GaAl2P3 (gallium aluminum phosphide) (P3m1, #156) (temperature: 300) was studied in r²SCAN+rVV10, where its lattice thermal conductivity in its best direction at 300 K by the Boltzmann equation in r2SCAN equals 59.13 W/(m K), its mean lattice thermal conductivity with one isotope of each element at 300 K by the Boltzmann equation in r2SCAN equals 53.19 W/(m K), its share of the heat-carrying phonons' scattering that is by four-phonon collisions at 300 K by the Boltzmann equation in r2SCAN equals 6.4 %, its free path beyond which half of the heat is carried at 300 K by the Boltzmann equation in r2SCAN equals 248.2 nm, its lattice thermal conductivity along a at 300 K by the Boltzmann equation in r2SCAN equals 59.13 W/(m K) and its lattice thermal conductivity along b at 300 K by the Boltzmann equation in r2SCAN equals 59.13 W/(m K).
Al2SnTe (I-42d) was studied in r²SCAN+rVV10, where its lattice thermal conductivity in its best direction at 300 K by the Boltzmann equation in r2SCAN equals 19.24 W/(m K).